First-principles data

Crystal & Symmetry & Theory & Remark & Incompressibility [GPa] \\
\hline
Ru2CuAl3 & P3m1 & GGA-PBEsol & - & 164 \\
triclinic ordered InTe$_{0.5}$S$_{2.5}$ & P1, No. 1 & PET-OMAD-S (machine-learned potential) & - & 19 \\
cubic ordered Mg$_{0.25}$Zn$_{1.75}$Si & P$\bar{4}$3m, No. 215 & PET-OMat-S (machine-learned potential) & - & 63 \\
orthorhombic AuAg & Pmmn, No. 59 & r²SCAN & - & 127 \\
tetragonal HfAu$_{5}$Al & P4/mmm, No. 123 & GGA-PBEsol & - & 149 \\
MAX-phase Zr$_{2}$GaC & - & SevenNet-0 (machine-learned potential) & - & 120 \\
trigonal WNbMo$_{4}$ & P$\bar{3}$m1, No. 164 & HSE06 & - & 276 \\
tetragonal BeHgPb$_{2}$As$_{4}$ & I$\bar{4}$2m, No. 121 & PET-MAD-S 1.6 (machine-learned potential) & - & 54 \\
trigonal MnSF & P3m1, No. 156 & rVV10 & not the ground state & 39 \\
HfTiNS & P-3m1 & GGA-PBEsol & - & 193 \\
hexagonal TaTiCN & P$\bar{6}$m2, No. 187 & GGA-PBEsol & - & 282 \\
triclinic ordered HfTa$_{0.5}$Nb$_{2.5}$S$_{6}$ & P1, No. 1 & PET-MAD-S 1.6 (machine-learned potential) & - & 66 \\